DFT results

Co(C4H6N8)(N3)2 (P-1, no. 2); r2SCAN+rVV10; largest sphere-integrated spin magnetisation 2.46 μ_B